Compound; Symmetry; System; Theory; Remark; Result
clean (0001) facet of Ru; -; "(benzene)(1,3-cyclohexadiene)ruthenium adsorbed on a full inhibitor layer of acetic acid (bound by AcOH → C2H3O2* + ½ H2; 7.6 per nm²), less one molecule per cell,, 1.57 nm² cell, gas at 10 Pa"; transition-state theory on r²SCAN+rVV10; "not checked against measurements; with estimated vibrations"; common logarithm of the fraction of sites occupied by the intact molecule at equilibrium at 250 °C, disregarding reactions -9.7
all-amorphous Y2O3-on-SiO2 stack; -; "Si atom (bonded to 4 O at 1.59 to 1.62 Å; 6.0 Å into the amorphous SiO2 from the interface) in a stack"; PBEsol ΔSCF on HSE06 geometries; "atoms' shifts narrowly missed their lab check; one small model of the interface; the frozen core made Si's shifts 12% too large in test molecules"; "ΔEB(Si 2p) referenced to the average line position inside the a-SiO2 layer 0.13 eV; initial-state contribution to the Si 2p core-level shift relative to the mean line inside the amorphous SiO2 0.15 eV; final-state contribution to the Si 2p core-level shift relative to the mean line inside the amorphous SiO2 -0.02 eV"
bare Cu(111) surface relative to amorphous SiO2 with 4.1 OH nm⁻²; -; "initial uptake of isopropoxodimethylaluminium after the inhibitor butanethiol (100 Pa; a layer with a one-molecule gap in each cell wherever it stays), precursor at 10 Pa"; transition-state theory on r²SCAN+rVV10 (no better than guessing on published processes); "this method missed its lab check on sticking probabilities; first steps on ideal surfaces, not a film's selectivity; one patch of a glass that a learned potential made; the limits are for a further step that takes 1 s or no time; the reference surface relaxed to a lower form; the slab has a lower form; this approach missed its lab check on selectivity; uptake on Cu(111) is rough; uptake on SiO2 may be too high"; "lower bound on the uptake rate on Cu(111) relative to that on SiO2 at 150 °C, as log10 -11.5; lower bound on the uptake rate on Cu(111) relative to that on SiO2 at 250 °C, as log10 -10.4; upper limit of log10 of the uptake rate on Cu(111) over that on SiO2 at 150 °C -7.6; upper limit of log10 of the uptake rate on Cu(111) over that on SiO2 at 250 °C -7.3"
B2 C1 La1 Rh2; I4/mmm; r2SCAN structure; LAK; -; "a-axis ρ₀λ figure of merit in the constant-mean-free-path approximation 12.8 ×10⁻¹⁶ Ω m²; (ρ₀λ)_c, constant mean free path 22.3 ×10⁻¹⁶ Ω m²; constant-mean-free-path ρλ (harmonic mean over the three principal axes) 14.9 ×10⁻¹⁶ Ω m²"
a-HfO2 (6.7 OH/nm²); -; reaction BCl3 → BCl2* + Cl*, 1.19 nm² cell, gas at 10 Pa; transition-state theory on ωB97M-V//r²SCAN+rVV10; "r2SCAN+rVV10 missed its lab check on sticking probabilities; includes a surface proton's move; one patch of a glass that a learned potential made; other bonds change too"; log k (base 10, k in s⁻¹) for the surface reaction from the adsorbed state at 250 °C 11.8
Sc2Al; P63/mmc; -; r²SCAN+rVV10//rev-vdW-DF2; counts from a magnetic state of an element, which rev-vdW-DF2 finds nonmagnetic; E_form -0.4 eV/atom
gas-phase dissociative electron attachment e⁻ + B(OEt)2 → B(OEt)⁻ (as loosely held pieces) + OEt; -; -; PBE0-D3(BJ)//ωB97X-D3(BJ); "not checked against measurements; a structure keeps a stray imaginary mode"; 0 K thermochemical threshold energy 2.83 eV
rutile germanium dioxide; -; Mo on the Ge site (Mo_Ge), in its lowest form at each charge; DD-r²SCAN; not checked against measurements; relaxation volume of the defect with charge 0 6.7 Å³
a-InGaZnO (In:Ga:Zn = 4:1:1); -; O atom (bonded to 2 In and 2 Zn at 1.89 to 2.15 Å), defect-free, quenched sample 3; LAK on r²SCAN geometries; "such values missed their lab check; a learned potential made the glass"; C_Q(¹⁷O) 2.62 MHz
gaseous Ta(NEt)I2; -; name: (ethylimido)diiodotantalum; ωB97M-V//ωB97X-D3(BJ); not checked against measurements; adiabatic IP 7.54 eV
distorted cubic TaN(100), bare, with adsorbed O2; -; coverage 0.65 per nm², intact; r²SCAN+rVV10; "the thin slab distorts; the surface is metastable, as it has a lower form; at best metastable, as a reacted form is lower in r2SCAN+rVV10"; "Bader charge on the adsorbate (net, positive for electron loss) -1.18 e; work function shift upon adsorption 0.47 eV; size of the Hirshfeld-partitioned spin moment on the adsorbed species 0.00 μ_B"
Co; P63/mmc; cleavage through a sheet of Sn on Co sites in the (0001) plane, 4.78 Sn per nm² or 1 per 4 primitive cells of the plane, neutral cell, cut between atomic planes 1.98 Å apart, with Sn on the relaxed surface after cleaving; PBEsol; -; "net Bader charge of tin 0.29 e; d_min(Sn-Co) 2.579 Å; vertical position of Sn with respect to the outermost host atom (positive outward) 0.78 Å; atomic magnetic moment of tin 0.07 μ_B"
gaseous POCl2; -; name: dichlorooxophosphorus; binary-encounter-Bethe (BEB) theory on Hartree-Fock orbitals with an ωB97M-V threshold; not checked against measurements; "total electron ionization cross section at 12 eV 0.130 Å²; total electron ionization cross section at 15 eV 0.680 Å²; total electron ionization cross section at 20 eV 2.71 Å²; total electron ionization cross section at 30 eV 5.90 Å²; total electron ionization cross section at 50 eV 8.73 Å²; total electron ionization cross section at 70 eV 9.46 Å²"
intermetallic Y3Ni6Al2; Im-3m; r2SCAN structure; r²SCAN + Boltzmann transport with a constant relaxation time; "this method missed its lab check on Hall coefficients for a constant mean free path; the mean Hall coefficient's sign depends on the scattering that is assumed"; ordinary Hall coefficient for ωcτ ≪ 1 at 295 K (RH < 0 for electrons) -0.751 ×10⁻¹⁰ m³/C
orthorhombic antipolar Hf0.5Zr0.5O2 (space group No. 61, Pbca) containing gallium on 6.25% of its cation sites and charge-balancing oxygen vacancies on 1.56% of its O sites; -; clamped to the polar phase's (111) plane at -1% biaxial strain, in its own lowest orientation, one quasi-random Hf15Zr15Ga2O63 cell; HSE06 on r²SCAN+rVV10 geometries; not checked against measurements; calculated band-gap energy (counting any defect levels) 5.2 eV
dissociative electron capture by gaseous MoF5(NCO) to form the MoF5⁻ anion and neutral NCO; -; -; ωB97M-V//ωB97X-D3(BJ); "not checked against measurements; far from the other functionals"; 0 K thermochemical threshold energy -1.17 eV
heavily cadmium-doped ZnO (P63mc, 6.25% of the zinc replaced, 2.6×10²¹ dopant atoms/cm³); -; periodic array of neutral dopants, at the undoped r2SCAN lattice, no spin-orbit coupling; TASK on r²SCAN geometries; not checked against measurements; "v_doped/v_undoped (conduction band velocity, supercell folding corrected, at the filling level for one electron per dopant) 0.99; spectral weight retained by the unfolded CB at the energy that one electron per dopant would fill it to 97 %; fraction of conduction-band weight on cadmium at the level one electron per dopant would fill to 7.6 %; contribution of the replaced host atom to the conduction band before doping, at the Fermi level for one electron per dopant 2.7 %"
aqueous-phase reaction between HCl and GaCl2(AsH2)(H2O) forming AsH3 and GaCl3(H2O); -; undissociated molecules at 1 mol/L in pure water, no explicit solvent; DLPNO-CCSD(T)/CBS//B3LYP-D4 plus ωB97M-V/SMD solvation; checked against only a few measurements; Gibbs free energy change for the reaction at 25 °C -51.9 kJ mol⁻¹
amorphous Si3N4 with 4.3 NH2 and 4.3 NH per nm², carrying the product of Mo(cht)(CO)3 → Mo(cht)(CO)2* + CO; -; reaction Mo(cht)(CO)2* + H2 → Mo(cht)(CO)2(H2) (which leaves the surface), 1.16 nm² cell; optB88-vdW//r²SCAN+rVV10; "not checked against measurements; its edge-sharing tetrahedra may be unusually reactive; one patch of a glass that a learned potential made; the slab has a lower form"; "ΔEr for forming the adsorbed products from the non-interacting reactants 0.57 eV; E(separated products) − E(separated reactants) 1.32 eV; gaseous product desorption energy 0.75 eV"
Ge(110) surface with each topmost Ge atom bonded to one H atom; -; "etch step (*Ge)(*GeH)GeF2 + HF(g) → (*Ge)GeF3 + *GeH2 (HF breaking the Ge-Ge chain bond; once the site has reacted with 1 HF), 1.36 nm² cell"; r²SCAN+rVV10; -; "ZPE correction to Ea (adsorbed state → TS) -0.14 eV; zero-point vibrational energy (ZPVE) contribution to the transition state energy relative to isolated reactants -0.07 eV; zero-point vibrational energy (ZPVE) correction to the pre-reaction adsorption energy 0.07 eV; ΔZPE of reaction, from isolated reactants to product 0.03 eV"
ordinary Zr–O bond in the vicinity of the interface of amorphous ZrO2 on amorphous SiO2; -; 2.1 Å into the amorphous ZrO2 from interface 1, total charge 0, reaction: Zr-O + H2 → Zr-H + H-O; HISS; "one path at one site in one model; not checked against measurements"; "initial-state energy relative to the isolated neutral site and gas-phase H2 0.06 eV; transition-state energy relative to the isolated neutral site and gas-phase H2 2.31 eV; ΔEFS vs. neutral site + H2(g) 1.94 eV"
MoP (molybdenum phosphide); P-6m2; r2SCAN structure; r²SCAN+SOC; -; Fermi velocity averaged over the Fermi surface 7.04 ×10⁵ m/s
oxygen vacancy after Cl addition in the near-interface region of Al2O3 (amorphous) on In2O3(001) (bixbyite); -; 0.1 Å into the amorphous Al2O3 from interface 1; HSE06; "one site in one model; a nearby site is lower; a lower state of another sort isn't counted; a lower structure may be missing; not checked against measurements"; "binding energy with respect to free atomic chlorine (positive if bound) for EF at the valence band edge of bixbyite-type In2O3 -0.57 eV; E_bind(Cl) (isolated-atom reference, exothermic positive, EF at midgap of bixbyite In2O3) 0.73 eV; Cl binding energy relative to the gas-phase atom (positive when bound, electron chemical potential at the CBM of bixbyite In2O3) 2.03 eV"
one Fe atom on free-standing monolayer h-BN with a four-atom hole (one N and its three neighbours); -; -; RPBE on r²SCAN+rVV10 geometries; the same calculation in r2SCAN+rVV10 missed its lab check; "E_ads at the most favorable site, referenced to the isolated atom, positive for binding 5.91 eV; energy at the top of the pass-through barrier, relative to the atom far from the sheet -5.84 eV; ΔE_min (ref. adatom on pristine sheet) -6.06 eV; energy relative to an adatom on the pristine sheet at the transition state for passing through -5.99 eV"